| formula | case | theory | remark | result |
|---|---|---|---|---|
| bare Ta(110) substrate | ordered monolayer of the phosphonic acid C11H25O4P (R-PO(OH)2 → RPO3H* + ½ H2, R = 11-hydroxyundecyl), areal density 5.21 nm⁻², 2-molecule supercell | rev-vdW-DF2 | - | number of tail bonds in the gauche conformation 0 per cell; average number of bonds formed with the substrate 2.5 per molecule; average O(molecule)–Ta(surface) bond distance 2.23 Å |
| bare RuO2(110) | ordered monolayer of the amine C4H11N (R-NH2 → RNH2*, R = butyl), 5.1 molecules per nm², 2 per cell | rev-vdW-DF2 | r2SCAN+rVV10's magnetism here may be an artefact; without spin, though the layer may be magnetic | number of tail bonds in the gauche conformation 0 per cell; average number of bonds formed with the substrate 1 per molecule; average N(molecule)–Ru(surface) bond distance 2.21 Å |
| bare WC(0001), ending in W | ordered monolayer of the phosphonic acid C12H27O3P (R-PO(OH)2 → RPO3H* + ½ H2, R = dodecyl), areal density 4.55 nm⁻², 1-molecule supercell | rev-vdW-DF2 | - | number of tail bonds in the gauche conformation 0 per cell; average number of bonds formed with the substrate 3 per molecule; average O(molecule)–W(surface) bond distance 2.25 Å |
| clean wurtzite ZnO(10-10) | ordered monolayer of the amine C10H6F17N (R-NH2 → RNH2*, R = 1H,1H,2H,2H-perfluorodecyl), areal density 2.98 nm⁻², 1-molecule supercell | rev-vdW-DF2 | - | number of tail bonds in the gauche conformation 0 per cell; average number of bonds formed with the substrate 1 per molecule; adsorbate–surface N–Zn bond length 2.07 Å |
| bare Ti(0001) | ordered monolayer of the carboxylic acid C13H26O2 (R-COOH → RCOO* + ½ H2, R = dodecyl), 3.85 molecules per nm², 2 per cell | rev-vdW-DF2 | r2SCAN+rVV10's magnetism here may be an artefact; a carboxylate has bent over, and binds through its carbon too; without spin, though the layer may be magnetic | number of tail bonds in the gauche conformation 0 per cell; average number of bonds formed with the substrate 9 per molecule; average O(molecule)–Ti(surface) bond distance 2.13 Å; average C(molecule)–Ti(surface) bond distance 2.38 Å |
| bare monoclinic WO3(001) | ordered monolayer of the thiol C11H25NS (R-SH → RS* + H*, R = 11-aminoundecyl, H* on a surface anion), 1.84 molecules per nm², 1 per cell | rev-vdW-DF2 | protons moved, so the layer isn't quite the equation's product | number of tail bonds in the gauche conformation 0 per cell; average number of bonds formed with the substrate 1 per molecule; adsorbate–surface S–W bond length 2.81 Å |
| bare Au(111) | ordered monolayer of the amine C12H27N (R-NH2 → RNH2*, R = dodecyl), 5.49 molecules per nm², 2 per cell | rev-vdW-DF2 | without the herringbone reconstruction; not every molecule is bonded to the surface | number of tail bonds in the gauche conformation 0 per cell; average number of bonds formed with the substrate 0.5 per molecule; adsorbate–surface N–Au bond length 2.36 Å |
| bare (100) surface of MgO | ordered monolayer of the phosphonic acid C8H19O3P (R-PO(OH)2 → RPO3H* + H*, R = octyl, H* on a surface anion), areal density 3.25 nm⁻², 2-molecule supercell | rev-vdW-DF2 | - | number of tail bonds in the gauche conformation 0 per cell; average number of bonds formed with the substrate 2 per molecule; average O(molecule)–Mg(surface) bond distance 2.05 Å |
| unpassivated θ-TaN(0001), Ta-terminated | ordered monolayer of the amine C12H27N (R-NH2 → RNH2*, R = dodecyl), areal density 5.38 nm⁻², 2-molecule supercell | rev-vdW-DF2 | - | number of tail bonds in the gauche conformation 0 per cell; average number of bonds formed with the substrate 1 per molecule; average N(molecule)–Ta(surface) bond distance 2.35 Å |
| bare GaN(10-10) | ordered monolayer of the thiol C6H5F9S (R-SH → RS* + H*, R = 1H,1H,2H,2H-perfluorohexyl, H* on a surface anion), 2.03 molecules per nm², 1 per cell | rev-vdW-DF2 | - | number of tail bonds in the gauche conformation 0 per cell; average number of bonds formed with the substrate 1 per molecule; adsorbate–surface S–Ga bond length 2.26 Å |
| bare Re(0001) substrate | ordered monolayer of the amine C4H11N (R-NH2 → RNH2*, R = butyl), areal density 3.81 nm⁻², 1-molecule supercell | rev-vdW-DF2 | - | number of tail bonds in the gauche conformation 0 per cell; average number of bonds formed with the substrate 1 per molecule; adsorbate–surface N–Re bond length 2.29 Å |
| bare RuAl(110) | ordered monolayer of the thiol C11H24S (R-SH → RS* + ½ H2, R = undecyl), 3.99 molecules per nm², 1 per cell | rev-vdW-DF2 | r2SCAN+rVV10's magnetism here may be an artefact | number of tail bonds in the gauche conformation 0 per cell; average number of bonds formed with the substrate 2 per molecule; average S(molecule)–Ru(surface) bond distance 2.33 Å |